## NaCaMn2(HPO4)2(PO4) [C2/c], (010) surface, ending in half a plane of H4O4 over Na
r2SCAN+U results
surface energy σ: 0.64 J/m2